Computed values

compound  system  theory  remark  thermochemical threshold energy at 0 K [eV]
gas-phase ion-pair formation e⁻ + PhNHMe → C6H6N⁺ (SMILES [NH]c1ccccc1) + CH3⁻ + e⁻  parent molecule: N-methylaniline  B2GP-PLYP-D3(BJ)//ωB97X-D3(BJ)  not checked against measurements  11.02
SnCl(NH₃) + Cl⁻ channel of DEA to gaseous SnCl₂(NH₃)  -  CCSD(T)//ωB97X-D3(BJ)  not checked against measurements  0.62
the gas-phase dissociative ionization e⁻ + SnF(OH) → SnF + OH⁺ + 2 e⁻  -  r2SCAN-D4//ωB97X-D3(BJ)  not checked against measurements  17.07
reaction BCl₂(O₂CH)(g) + e⁻ → BCl₂⁻(g) + O₂CH(g)  -  B2GP-PLYP-D3(BJ)//ωB97X-D3(BJ)  not checked against measurements  4.47
electron-impact ion-pair formation from gas-phase WH₂Cl₂ giving WH₂Cl⁺ and Cl⁻  -  B2GP-PLYP-D3(BJ)//ωB97X-D3(BJ)  not checked against measurements  9.38
process AlH(OH)(g) + e⁻ → Al(OH)(g) + H⁺(g) + 2e⁻  -  r2SCAN-D4//ωB97X-D3(BJ)  not checked against measurements  15.31
the gas-phase dissociative electron attachment e⁻ + SiH(SH) → Si(SH) + H⁻  -  B2GP-PLYP-D3(BJ)//ωB97X-D3(BJ)  not checked against measurements  2.59
process ZrOI(g) + e⁻ → ZrI(g) + O⁺(g) + 2e⁻  -  PBE0-D3(BJ)//ωB97X-D3(BJ)  not checked against measurements; a ground state's spin is unsure  21.46
gas-phase ion-pair formation e⁻ + MoCl4(NEtMe) → MoCl4⁻ + NEtMe⁺ (rearranged) + e⁻  -  ωB97M-V//ωB97X-D3(BJ)  not checked against measurements; far from the other functionals  3.97
gas-phase dissociative ionization e⁻ + Ru(CO)4(SMe2) → Ru(CO)4 + Me2S⁺ + 2 e⁻  -  B2GP-PLYP-D3(BJ)//ωB97X-D3(BJ)  not checked against measurements  9.78
gas-phase dissociative ionization e⁻ + Nb(OMe) → Nb⁺ + OCH3 + 2 e⁻  -  B2GP-PLYP-D3(BJ)//ωB97X-D3(BJ)  not checked against measurements; an atom's spin-orbit lowering may be too small  10.98
the gas-phase dissociative ionization e⁻ + AlOF2 → AlF2⁺ + O + 2 e⁻  -  CCSD(T)//ωB97X-D3(BJ)  not checked against measurements  13.18
the gas-phase dissociative electron attachment e⁻ + SnF2(OH) → SnF(OH) + F⁻  -  ωB97M-V//ωB97X-D3(BJ)  not checked against measurements  -0.65
gas-phase dissociative electron attachment e⁻ + Ni(MeCp)2 → Ni(MeCp)⁻ + MeCp  -  r2SCAN-D4//ωB97X-D3(BJ)  not checked against measurements; a ground state's spin is unsure  2.89
process SiH₃SiH(g) + e⁻ → Si(SiH₃)(g) + H⁺(g) + 2e⁻  -  B2GP-PLYP-D3(BJ)//ωB97X-D3(BJ)  not checked against measurements  16.68
dissociative attachment of a free electron to an isolated IrS molecule to form Ir⁻ and S  -  CCSD(T)//ωB97X-D3(BJ)  not checked against measurements; some of this molecule's thresholds have a large triples correction  2.56
RuF₂ + Cl⁻ channel of DEA to gaseous RuF₂Cl  -  PBE0-D3(BJ)//ωB97X-D3(BJ)  not checked against measurements  -1.00
F⁺ + Sr + 2e⁻ channel in the electron ionization of gas-phase SrF  -  B2GP-PLYP-D3(BJ)//ωB97X-D3(BJ)  not checked against measurements  22.85
gas-phase ion-pair formation e⁻ + RuCpMe → RuCp⁺ + CH3⁻ + e⁻  -  B2GP-PLYP-D3(BJ)//ωB97X-D3(BJ)  not checked against measurements  8.61
reaction Co(CO)(NO)(g) + e⁻ → Co(CO)⁻(g) + NO(g)  -  r2SCAN-D4//ωB97X-D3(BJ)  not checked against measurements  1.60
gas-phase dissociative electron attachment e⁻ + ZrF4(NCMe) → ZrF3(NCMe)⁻ (rearranged) + F  NCMe: acetonitrile  PBE0-D3(BJ)//ωB97X-D3(BJ)  not checked against measurements  4.00
the gas-phase dissociative electron attachment e⁻ + InMeBr2 → InBr2 + CH3⁻  -  r2SCAN-D4//ωB97X-D3(BJ)  not checked against measurements  2.46
the gas-phase ion-pair formation e⁻ + nHexNH2 → NH2CH2CH2CH2CH2⁺ (rearranged) + C2H5⁻ + e⁻  parent molecule: hexylamine  CCSD(T)//ωB97X-D3(BJ)  not checked against measurements  9.15
the gas-phase dissociative electron attachment e⁻ + SbOCl3 → SbOCl2 + Cl⁻  -  B2GP-PLYP-D3(BJ)//ωB97X-D3(BJ)  not checked against measurements  -0.76
WS₂ + O⁻ channel of DEA to gaseous WOS₂  -  r2SCAN-D4//ωB97X-D3(BJ)  not checked against measurements; a ground state's spin is unsure  5.15
gas-phase dissociative electron attachment e⁻ + SiHMe(OEt) → SiH(OEt) + CH3⁻  -  B2GP-PLYP-D3(BJ)//ωB97X-D3(BJ)  not checked against measurements  2.28
gas-phase electron-impact dissociative ionization MnS + e⁻ → Mn⁺ + S + 2e⁻  -  B2GP-PLYP-D3(BJ)//ωB97X-D3(BJ)  not checked against measurements  10.02
gas-phase dissociative electron attachment e⁻ + HfCl2(NMe2)2 → HfCl(NMe2)2⁻ + Cl  -  PBE0-D3(BJ)//ωB97X-D3(BJ)  not checked against measurements  5.05
electron-attachment-induced fragmentation of vapor-phase ClO₃F into ClO₃⁻ and neutral F  -  ωB97M-V//ωB97X-D3(BJ)  not checked against measurements  -1.37
process SiCl(OSiH₃)(g) + e⁻ → SiCl(g) + SiH₃O⁺(g, rearranged) + 2e⁻  -  r2SCAN-D4//ωB97X-D3(BJ)  not checked against measurements  11.62
gas-phase dissociative ionization e⁻ + SnH2(NMe3) → SnH2⁺ (as loosely held pieces) + NMe3 + 2 e⁻  -  r2SCAN-D4//ωB97X-D3(BJ)  not checked against measurements  8.90
gas-phase ion-pair formation e⁻ + AlMeCl → AlMe⁺ + Cl⁻ + e⁻  -  ωB97M-V//ωB97X-D3(BJ)  not checked against measurements  7.66